* tetragonal YSi3 (No. 139), substitutional vanadium on the yttrium site (site 2 of 2), 1/8 substitution: r²SCAN+D3(BJ) (remark: doubtful) total spin magnetic moment of the cell 2.45 Bohr magnetons
* cubic VMg2O4 (No. 227), substitutional lithium on the vanadium site (Li_V), Li doping level: 25%: HSE06 total spin magnetic moment of the cell 0.000 Bohr magnetons, largest local spin magnetic moment μ_spin 0.000 Bohr magnetons
* 2H-tin(IV) sulfide (No. 164), substitutional gold on the tin site (Au_Sn), 1/9 substitution: r²SCAN+rVV10 (remark: doubtful) total spin magnetic moment of the cell 0.333 Bohr magnetons, largest local spin magnetic moment μ_spin 0.098 Bohr magnetons
* α-NiMoO4 (C2/m), Ta substituting for Mo (site 1 of 2), 1 in 4: vdW-DF2 total spin magnetic moment of the cell 7 Bohr magnetons, largest local spin magnetic moment μ_spin 1.516 Bohr magnetons
* B1 cadmium sulphide, substitutional tin on the sulfur site (Sn_S), 1/16 substitution: PBEsol (remark: doubtful: the moment doesn't fit the electron count, so bands are partly filled on this k-mesh) total spin magnetic moment of the cell 1.879 Bohr magnetons, largest local spin magnetic moment μ_spin 0.358 Bohr magnetons
* β-silicon nitride, substitutional rhodium on the silicon site (Rh_Si), 1/18 substitution: PBEsol total spin magnetic moment of the cell 1 Bohr magnetons, largest local spin magnetic moment μ_spin 0.395 Bohr magnetons
* delafossite AgAlO2 (R-3m), Co substituting for Ag, 1 in 7: r2SCAN total spin magnetic moment of the cell 2.001 Bohr magnetons, largest local spin magnetic moment μ_spin 2.018 Bohr magnetons
* tetragonal zirconium dioxide (ZrO2) (No. 137), substitutional gallium on the zirconium site (Ga_Zr), 1/8 substitution: PBEsol total spin magnetic moment of the cell 1 Bohr magnetons, largest local spin magnetic moment μ_spin 0.117 Bohr magnetons
* rhombohedral ZnCo4Si3 (No. 146), neutral silicon vacancy (V_Si), cell size N_atoms = 32: HSE06 (remark: doubtful) total spin magnetic moment of the cell 14.01 Bohr magnetons
* trigonal GeBi4Te7 (No. 164), substitutional nickel on the bismuth site (Ni_Bi) (site 2 of 2), 1/12 substitution: r2SCAN (remark: doubtful: the moment doesn't fit the electron count, so bands are partly filled on this k-mesh) total spin magnetic moment of the cell 1.127 Bohr magnetons, largest local spin magnetic moment μ_spin 1.015 Bohr magnetons
* orthorhombic SnPb3Se4 (No. 65), substitutional bismuth on the lead site (Bi_Pb) (site 2 of 2), Bi doping level: 16.7%: HSE12 (remark: doubtful) total spin magnetic moment of the cell 0.000 Bohr magnetons, largest local spin magnetic moment μ_spin 0.000 Bohr magnetons
* monoclinic Al2Na2SSe3 (No. 5), substitutional antimony on the sulfur site (Sb_S), 1/6 substitution: LDA total spin magnetic moment of the cell 1 Bohr magnetons, largest local spin magnetic moment μ_spin 0.646 Bohr magnetons